SrCaGe2TeS3 (space group No. 6) was studied in MS-B86bl, where its volume equals 27.2 Å³/atom.

Y2GaAl (space group Fm-3m) was studied in AM05+SOC, where its density of states within about 0.2 eV of the Fermi level equals 0.434 states/eV per atom.

Within GLLB-SC, YWN3 (space group Pm) is found to have a hole mass (harmonic mean over directions) of 0.608 m_e.

Nb2Al (space group No. 194) was studied in HSE06, where its energy of formation equals -0.27 eV/atom.

NaAg3ZrSe4 (space group No. 215) was studied in PBEsol (remark: without LO-TO splitting), where its top optical phonon equals 275 cm-1.

Within WC, SiC (space group Imm2) (+0.75% biaxial strain in the (010) plane) is found to have a calculated smallest direct gap of 1.591 eV. Experiment gives unstrained SiC (3C, F-43m) a smallest direct gap of 6.0 eV (298 K).

Na2SrO2 (space group No. 164) was studied in WC, where its calculated band gap equals 2.72 eV.

Hf2MnAu (space group No. 123) (in the Hf2MoAu lattice) was studied in HSE12s, where its lowest optical phonon at the zone centre (negative if imaginary) equals 82.94 cm⁻¹.

LuRhF6 (space group No. 148) was studied in HSE06, where its energy of formation equals -3.02 eV/atom.

PbGe4S2Se3 (space group No. 160) was studied in PET-OMAD-S (machine-learned potential) (remark: without LO-TO splitting), where its top optical phonon equals 238 cm-1.

SnPbGe2 (space group No. 26) (under biaxial strain of +1.6% in the (001) plane) was studied in r2SCAN+rVV10, where its volume equals 30.6 Å³/atom.

HfTaN2 (space group No. 141) was studied in PBEsol, where its volume equals 10.9 Å³/atom.

Within PBEsol, Cd2HgSe2Te (space group P3m1) is found to have an energy of formation of -0.39 eV/atom.

CoNi5 (space group No. 10) was studied in r2SCAN, where its net moment equals 0.93 μB/atom.

Within PBEsol, MgSe2 (space group I4/mcm) is found to have a volume of 20.5 Å³/atom.

Mg2Zn3S5 (space group No. 44) was studied in M08-SO, where its calculated band gap equals 5.34 eV.